DFT results

[r2SCAN+rVV10] monoclinic ZrO2, space group P21/c, with Zn on 3.12% and Mo on 3.12% of cation sites, 0 GPa, Zr30ZnMoO64 quasirandom supercell, single configuration: density ρ = 5.846 g/cm3, effective polar phonon frequency ω_eff = 341 cm⁻¹
[r2SCAN+rVV10] HfO2 with the monoclinic P21/c structure and 25% cationic substitution by Sn, 0 GPa, Hf24Sn8O64 quasirandom supercell, single configuration: density ρ = 9.385 g/cm3, effective polar phonon frequency ω_eff = 320 cm⁻¹
[r2SCAN+rVV10] polar orthorhombic (Pca21) ZrO2 with Al on 9.38% of the cation sites and V on 9.38% of the cation sites, 0 GPa, Zr26Al3V3O64 quasirandom supercell, single configuration (remark: the polar phase is strongly distorted): density ρ = 5.648 g/cm3, effective polar phonon frequency ω_eff = 239 cm⁻¹
[r2SCAN+rVV10] polar orthorhombic Hf0.5Zr0.5O2 with Ce substituting for 12.5% of the cations, (111) film, +2% epitaxial strain, one Hf14Zr14Ce4O64 SQS supercell: density ρ = 7.878 g/cm3, effective polar phonon frequency ω_eff = 271 cm⁻¹
[rev-vdW-DF2] solid C6H18Ge2S (SMILES [CH3][Ge]([CH3])([CH3])[S][Ge]([CH3])([CH3])[CH3]), molecular crystal, SG C2/c, 2 f.u./primitive cell, hypothetical packing modeled on the Si analog: mass density = 1.584 g/cm3, unique-axis length = 5.639 Å, lowest Γ-point optical phonon wavenumber = 26 cm⁻¹
[DFT-PBEsol] Ru [P63/mmc], randomly placed interstitial C atoms, 3.1 per 100 lattice sites: density ρ = 12.5 g/cm3, (V − V_perfect)/V_perfect at equal number of lattice sites (uncertainty ≥ 0.5 pp) = 1.8 %
[r2SCAN+rVV10] monoclinic (P21/c) HfO2 with Be on 9.38% of the cation sites and compensating vacancies on 4.69% of the O sites, stress-free, one quasi-random Hf29Be3O61 cell: density ρ = 9.386 g/cm3, effective polar phonon frequency ω_eff = 355 cm⁻¹
[r2SCAN+rVV10] wurtzite GaN with Mg on 6.25% of the cation sites and compensating vacancies on 2.08% of the N sites, stress-free, one quasi-random Ga45Mg3N47 cell: density ρ = 5.832 g/cm3, effective polar phonon frequency for E ⊥ c = 550 cm⁻¹, ω_eff,∥ of the polar phonons (∥ c) = 525 cm⁻¹
[r2SCAN+rVV10] w-AlN:Y with Y at 8.33% of cation sites, (0001) film, -1% epitaxial strain, one Al44Y4N48 SQS supercell: density ρ = 3.563 g/cm3, effective polar phonon frequency for E ⊥ c = 651 cm⁻¹, ω_eff,∥ of the polar phonons (∥ c) = 582 cm⁻¹
[DFT-PBEsol] LuSi [Cmcm], random distribution of lutetium vacancies, defect-to-lattice-site ratio 6.2:100, corresponding to 12% of the lutetium positions: density ρ = 7.75 g/cm3, (V − V_perfect)/V_perfect at equal number of lattice sites (uncertainty ≥ 0.5 pp) = -0.9 %
[r2SCAN+rVV10] wurtzite GaN with Sc on 25% of the cation sites, with the dopants confined to every second basal plane, stress-free, Ga36Sc12N48 cell: density ρ = 5.352 g/cm3, effective polar phonon frequency for E ⊥ c = 541 cm⁻¹, ω_eff,∥ of the polar phonons (∥ c) = 499 cm⁻¹
[r2SCAN+rVV10] lanthanum-doped ZrO2, monoclinic P21/c polymorph, 6.25% cation-site substitution, 1.56% of O sites vacant as compensation, Zr30La2O63 SQS supercell, one configuration, matched to the polar phase's (111) plane at +2% biaxial strain, own lowest-energy orientation: density ρ = 6.033 g/cm3, effective polar phonon frequency ω_eff = 324 cm⁻¹